When the (100) surface of platinum palladium boride Pt₂PdB (Cmcm) (t_film = 5.1 Å) is calculated with DFT-LDA, the density of states within about 0.2 eV of the Fermi level is 0.504 states/eV per atom.
We ran r2SCAN meta-GGA on a Ge-on-Si substitution in Cu₄NiS₇Si₂ (P1) (1 out of 4) (remark: doubtful: it includes the strain energy of another functional's geometry) and found that its substitution energy is 0.84 eV.
We ran r2SCAN meta-GGA on intermetallic MnPd₂Pt₂Zn₃ (Pmmm) and found that its volume is 14.3 Å³/atom.
We ran r2SCAN meta-GGA on a Nb-on-Ti substitution in titanium cobalt arsenide TiCoAs (Pnma) (1 out of 8) and found that its density of states within about 0.4 eV of the Fermi level is 0.571 states/eV per atom.
We ran r2SCAN+SOC on the (100) surface of CGeSiSn (Pmm2) (t_film = 12.6 Å) (remark: doubtful: it includes the strain energy of another functional's geometry) and found that its surface energy is 0.71 J/m2.
We ran DFT (PBEsol) on GeLi₂Se₄Zr (P2/m) and found that its computed gap between filled and empty levels is 0.000 eV.
When Ru substituting for Ir in Ir2CoGa4 (R-3m) (1 in 8) is calculated with HSE06 hybrid DFT, the density of states within about 0.4 eV of the Fermi level is 0.401 states/eV per atom.
When a Nb-on-Bi substitution (next to 3 S) in sulphotsumoite (Bi₃STe₂) (1 out of 18) is calculated with rVV10, the substitution energy is -0.03 eV.
When a neutral Sc-on-In antisite (9-fold site) in Sc3Pd2In4 (P-6) (27-atom cell, from the pure elements) is calculated with LAK (remark: doubtful: it includes the strain energy of another functional's geometry), the formation energy is 1.49 eV.
We ran B3PW91 on IO₆RbSr₂ (R3̄) and found that its computed widest gap near the Fermi level is 4.745 eV and its computed gap between filled and empty levels is 4.745 eV.
When the (010) surface of AsCdPSi (Cc) (t_film = 8.1 Å) is calculated with PBEsol+D3, the computed smallest direct gap is 0.863 eV.
We ran HSE06 hybrid DFT on a Bi-on-Se substitution in a sheet of SbScSeTe₂ (1 out of 4) and found that its computed widest gap near the Fermi level is 0.961 eV and its computed gap between filled and empty levels is 0.000 eV.